{"compound": "MgCaGe", "space_group": "P4/nmm", "system": "antimony replacing germanium (Sb(Ge)), 1/8 substitution", "method": "DFT (PBEsol)", "substitution energy [eV]": -0.2}
{"compound": "Ta2Nb2CN3", "space_group": "P-3m1", "system": "(11-20) surface, 7.7 Å film", "method": "DFT (PBEsol)", "surface energy [J/m²]": 2.7}
{"compound": "Au2Sb", "space_group": "P6_3/mmc", "system": "(11-20)-oriented surface, 8.3 Å thick layer", "method": "hybrid DFT (HSE06)", "work function [eV]": 4.7}
{"compound": "HfMoN", "space_group": "P3m1", "system": "neutral Hf vacancy, 27-atom cell, from the pure elements", "method": "DFT (PBEsol)", "defect formation energy [eV]": 3.9}
{"compound": "PdRhIr", "space_group": "P-3m1", "system": "(10-10)-oriented surface, 9.4 Å thick layer", "method": "DFT (r2SCAN)", "surface energy [J/m²]": 2.4}
{"compound": "AgPdCaBa", "space_group": "C2", "method": "hybrid DFT (HSE06)", "calculated band gap [eV]": 0.0}
{"compound": "Zr2TaS6", "system": "sheet", "method": "rev-vdW-DF2", "work function [eV]": 5.4}
{"compound": "HfNbCSn", "space_group": "P-3m1", "system": "neutral hafnium monovacancy (V(Hf)), supercell size: 32 atoms, reference: pure elements", "method": "AM05", "remark": "doubtful: it includes the strain energy of another functional's geometry", "defect formation energy [eV]": 4.4}